Computed values

formula & symmetry & method & remark & max/min LTC anisotropy at 300 K (DFT-HSE06 + BTE) & phonon thermal conductivity κ$_{ph}$ at 300 K in the direction of poorest heat conduction, calculated with HSE06 [W m-1 K-1] & direction-averaged lattice thermal conductivity κ$_{lat}$ at 300 K from the HSE06 phonon BTE [W m-1 K-1] \\
\hline
Sn$_2$Te$_3$ & R$\bar{3}$m, no. 166 & Boltzmann equation in the hybrid HSE06+D3 & without scattering by electrons; metallic, and in good metals electrons carry most of the heat; the lattice part leaves out scattering by electrons, so may be too high & 1.47 & 1.82 & 2.39 \\